First-principles data

Calculations on CuSc₂O₃(TeO₃) in Pca2₁ with r2SCAN+rVV10 yield a volume per atom of 11.8 Å^3/atom.

With r²SCAN, we obtain for copper silicide (CuSi₃) in R3̄m a volume per atom of 17.8 Å^3/atom.

Calculations on Sc₄As₂S₃ in R3̄m with r2SCAN+rVV10 yield a volume per atom of 21.2 Å^3/atom.

Calculations on barium copper telluride (Ba₂CuTe₃) in P1̄ with r²SCAN yield a volume per atom of 37.5 Å^3/atom.

Calculations on the Pd-Bi compound Pd₂Bi in C2/m with r2SCAN+rVV10 yield a volume per atom of 18.4 Å^3/atom.

With r²SCAN, we obtain for Nd2FeIrO6 in P21/c a volume per atom of 12.1 Å^3/atom.

Calculations on GaMoSbSe5 in R3m with r2SCAN+rVV10 yield a volume per atom of 22.4 Å^3/atom.

Calculations on CuTi₂SbO₆ in Cmmm with r2SCAN+rVV10 yield a volume per atom of 11.2 Å^3/atom.

With r2SCAN+rVV10, we obtain for Hg₅GaP₂O in Pna2₁ a volume per atom of 22.2 Å^3/atom.

Calculations on In₂GeSe₂ in P2₁/m with r2SCAN+rVV10 yield a volume per atom of 25.4 Å^3/atom.

Calculations on the V-Pt-Al compound VPt₂Al₃ in P2₁/m with r²SCAN yield a volume per atom of 15.2 Å^3/atom.

Calculations on iron ruthenium oxide (Fe₇RuO₁₂) in P1 with r2SCAN+U yield a volume per atom of 10.2 Å^3/atom.